Compound & Space group & System & Theory & Remark & Result \\
\hline
ferroelectric orthorhombic HfO$_{2}$ & - & complex formed by an O vacancy and a C atom occupying an O lattice site, charge -1, spin 1/2, on the O site with 3 Hf at a mean 2.10 Å and the O site with 4 Hf at a mean 2.18 Å, about C1 symmetry, nucleus: Hf with 6 O at 2.09 to 2.21 Å, with the most spin & r²SCAN on HSE06 geometries & this charge is never the stable one; the electron may be partly the host's own & Voronoi spin population of the atom 0.322 electrons \\
quartz (SiO$_{2}$) & P3$_{2}$21, No. 154 & complex formed by the Cu interstitial and a N atom occupying an O lattice site, charge +1, spin 1/2, about C1 symmetry, nucleus: O with 2 Si at 1.64 to 1.67 Å and 1 Cu at 2.20 Å, 2.2 Å from the atom with the most spin & r²SCAN on HSE06 geometries & - & Voronoi spin population of the atom 0.028 electrons \\
sinoite (Si$_{2}$N$_{2}$O) & - & complex formed by a N vacancy and a C atom occupying a N lattice site, charge -1, spin 1/2, about C1 symmetry, nucleus: Si with 1 O at 1.66 Å, 1 N at 1.75 Å and 1 C at 1.76 Å, 2.99 Å from the atom with the most spin & r²SCAN on HSE06 geometries & - & Voronoi spin population of the atom 0.165 electrons \\
4H-SiC & - & Mn atom occupying a Si lattice site, 4H polytype, charge -1, spin 2, on the quasi-cubic site of Si, about Cs symmetry, nucleus: Si with 4 C at 1.87 to 1.91 Å, 3.1 Å from the atom with the most spin, mean of 3 alike & HSE06 & - & Voronoi spin population of the atom 0.017 electrons; s-orbital spin population in the atom's PAW sphere 0.004 electrons; p-projected spin magnetization within the atom's PAW sphere 0.006 electrons; d contribution to the site's PAW-sphere spin magnetisation 0.002 electrons \\
diamond cubic Si & Fd-3m & Ag on Si's site next to interstitial H, charge -1, spin 1/2, about Cs symmetry, nucleus: Si with 4 Si at 2.35 to 2.36 Å, 3.8 Å from the atom with the most spin, mean of 2 alike, the lower in axial coupling's size of 2 such & r²SCAN on HSE06 geometries & not fully relaxed & Voronoi spin population of the atom 0.016 electrons \\
zinc-blende GaP & F-43m & O on P's site, charge 0, spin 1/2, about C3v symmetry, nucleus: Ga with 4 P at 2.36 Å, 3.87 Å from the atom with the most spin, mean of 3 alike & DD-PBE0 on HSE06 geometries & - & Voronoi spin population of the atom 0.022 electrons \\
α-Al$_{2}$O$_{3}$ & - & C atom occupying an Al lattice site, charge 0, spin 1/2, about C3 symmetry, nucleus: Al with 6 O at 1.76 to 2.19 Å, 2.95 Å from the atom with the most spin, mean of 3 alike & DD-PBE0 on HSE06 geometries & - & Voronoi spin population of the atom 0.003 electrons \\
zinc-blende SiGe & F-43m & Cu on Si's site, an ordered alloy, charge -2, spin 1/2, about Cs symmetry, nucleus: Ge with 4 Si at 2.40 to 2.41 Å, 3.99 Å from the atom with the most spin, mean of 2 alike & HSE06 & - & Voronoi spin population of the atom 0.026 electrons; s-orbital spin population in the atom's PAW sphere 0.003 electrons; p-projected spin magnetization within the atom's PAW sphere 0.015 electrons; d contribution to the site's PAW-sphere spin magnetisation 0.001 electrons \\
cubic GaAs & - & F atom occupying an As lattice site, charge +1, spin 1/2, about Cs symmetry, nucleus: Ga with 4 As at 2.45 to 2.47 Å, 4.06 Å from the atom with the most spin & HSE06 & this charge is never the stable one & Voronoi spin population of the atom 0.021 electrons; s-orbital spin population in the atom's PAW sphere 0.007 electrons; p-projected spin magnetization within the atom's PAW sphere 0.010 electrons; d contribution to the site's PAW-sphere spin magnetisation 0.002 electrons \\
InGaZnO4 & P2/m & N on O's site next to Sn on Ga's site, Ga and Zn ordered in rows, charge +1, spin 1/2, on the O site with 2 Ga and 2 Zn at a mean 2.03 Å, about C1 symmetry, nucleus: Zn with 4 O at 1.93 to 2.04 Å, 2.52 Å from the atom with the most spin & r²SCAN on HSE06 geometries & - & Voronoi spin population of the atom 0.021 electrons \\
hexagonal La$_{2}$O$_{3}$ & - & O vacancy, charge -1, spin 1/2, on the O site with 6 La at a mean 2.73 Å, about C3v symmetry, nucleus: La with 7 O at 2.37 to 2.82 Å, with the most spin, mean of 3 alike & PBEsol on HSE06 geometries & this charge is never the stable one; the defect's images may have set the spin's place & Voronoi spin population of the atom 0.077 electrons \\
wurtzite GaN & - & complex formed by the F interstitial and a Ga vacancy, charge -1, spin 1/2, about C1 symmetry, nucleus: Ga with 4 N at 1.93 to 1.95 Å, 1.93 Å from the atom with the most spin & r²SCAN on HSE06 geometries & - & Voronoi spin population of the atom -0.004 electrons \\
hafnon (HfSiO$_{4}$) & - & complex formed by the H interstitial and an O vacancy, charge 0, spin 1/2, about Cs symmetry, nucleus: Si with 4 O at 1.62 Å, 7.27 Å from the atom with the most spin & DD-PBE0 on HSE06 geometries & this charge is never the stable one & Voronoi spin population of the atom 0.003 electrons \\
β-Si$_{3}$N$_{4}$ & P6$_{3}$/m, No. 176 & Mg atom occupying a Si lattice site, charge -1, spin 1/2, about Cs symmetry, nucleus: Si with 4 N at 1.73 Å, 4.17 Å from the atom with the most spin, mean of 2 alike & DD-PBE0 on HSE06 geometries & - & Voronoi spin population of the atom 0.000 electrons \\